Computed values

With HSE06-D3(BJ)//r2SCAN+rVV10, we obtain for the reaction OH* + benzotriazole → C6H4N3* + H2O on amorphous HfO2 with 6.7×10¹⁴ OH/cm² (lateral cell area: 1.19 nm²) (remark: r2SCAN+rVV10 missed its lab check on barriers; a lower path may exist; one patch of a glass that a learned potential made; other bonds change too) an activation energy Ea referenced to the adsorbed state of 0.44 eV and a transition-state energy relative to the separated reactants of -1.27 eV.

Calculations on a single Cu adatom on Ru(0001) with Bi in a quarter of its top layer with transition-state theory on PBEsol (remark: not checked against measurements; the clean slab's structure differs between functionals; the added element's arrangement is assumed) yield a single-path hopping rate in the most favourable direction at 25 °C of 27 s⁻¹, a single-path hopping rate in the most favourable direction at 100 °C of 4900 s⁻¹, a single-path hopping rate in the most favourable direction at 250 °C of 1.8e+06 s⁻¹ and a single-path hopping rate in the most favourable direction at 400 °C of 4.7e+07 s⁻¹.

Calculations on a C substitutional on O paired with a H interstitial defect in bixbyite In2O3 (No. 206) (charge -1, C1 symmetry, local vibrational mode: the highest of 4, mainly a stretch of C-H) with PBEsol at r2SCAN's lattice yield a wave number within the harmonic approximation of 2916 cm⁻¹.

Calculations on a vacancy of Si next to a vacancy of Si in 4H-SiC (P63mc) (on the hexagonal site of Si and the quasi-cubic site of Si, net spin 6 μB at charge -2 and 5 μB at charge -3, in a metastable form at charge -2 and -3) with r2SCAN meta-GGA (remark: the same atoms are lower as another defect; the pair isn't bound at some charges) yield a configuration-coordinate difference ΔQ between the q = -2 and q = -3 equilibrium geometries of 0.64 amu^½ Å and a maximum atomic displacement between charge states -2 and -3 of 0.05 angstrom.

With r2SCAN+rVV10//rev-vdW-DF2, we obtain for the reaction MoO(OH)* + H* → MoO* + H2O* on Si-terminated hexagonal MoSi2(10-11) (remark: the same calculation in rev-vdW-DF2 missed its lab check; the barrier may be far too high, as the path may not begin at the reactant's lowest pose; only an estimate, as no saddle converged) an activation barrier with respect to the separately adsorbed reactants of 2.42 eV.

Calculations on a B substitutional on Si paired with a S substitutional on O in quartz (SiO2) (No. 154) (charge 0, C1 symmetry, local vibrational mode: the 4th highest of 4, in a phonon gap) with r2SCAN meta-GGA (remark: its lab check passed, but had no case like this; may lie within the host's longitudinal optical band) yield a harmonic vibrational frequency shift on substituting ¹⁰B for the defect's ¹¹B of 8.5 cm⁻¹.

With LAK on r2SCAN geometries, we obtain for an O atom (bonded to 3 Ga at 1.89 to 1.94 Å) in amorphous ternary oxide containing indium and gallium in a mole ratio of 1 to 5 (non-defective cell, melt-quench realization 1) (remark: such values missed their lab check; a learned potential made the glass) a C_Q(¹⁷O) of 4.10 MHz.

Calculations on a short-circuited capacitor of tetragonal P4mm KNbO3(001) with Ni-terminated NiAl(001) electrodes (17 cation layers, NbO2-terminated, CsCl-type NiAl strained to match the film, abrupt interfaces, single domain) with RPBE on r2SCAN+rVV10 geometries (remark: the same calculation in r2SCAN+rVV10 missed its lab check; sensitive to the k-mesh; carriers spilled into the film in r2SCAN+rVV10, so barriers and fields reflect a pinned band edge, not the interface; includes any change in the interface's bonding) yield a ΔφBn on switching P from pointing toward the electrode to pointing away from it of 0.36 eV.

Calculations on the dissociative (e,2e) reaction of gas-phase CH2BrI leading to neutral CH2I and the Br⁺ ion with ωB97M-V//ωB97X-D3(BJ) yield a thermochemical onset at 0 K of 14.40 eV.

With ωB97M-V//ωB97X-D3(BJ), we obtain for the gas-phase dissociation InMe3(NMe3) → InMe3 + NMe3 (remark: not checked against measurements) a BDE at 0 K of 0.84 eV.

With PBE0-D3(BJ)//ωB97X-D3(BJ), we obtain for the gas-phase dissociative ionization e⁻ + SiMeF → SiMe + F⁺ + 2 e⁻ (remark: not checked against measurements) a thermochemical onset at 0 K of 23.53 eV.

With PBE0-D3(BJ), we obtain for gaseous SiF3(OiPr) a Si-F bond length (central atom to ligand) of 1.567 angstrom, a Si-O bond length (central atom to ligand) of 1.593 angstrom, a central Si atomic charge from intrinsic atomic orbitals of 2.07 e and a net atomic charge of the central silicon atom by Bader partitioning of 3.33 e.